compound	space group	method	G_H [GPa]	E_Hill [GPa]	frequency of the highest optical mode at Γ in the computed cell [1/cm]	formation energy referenced to the R-3m phases of MgHfAs2 and MgHfP2 [meV/atom]	polycrystalline Poisson's ratio ν (Hill average)	longitudinal acoustic velocity (polycrystalline average) [km/s]
MgHfAsP	P2/m	PET-OMat-S (machine-learned potential)	48.50	121.8	291.7	11.32	0.256	4.787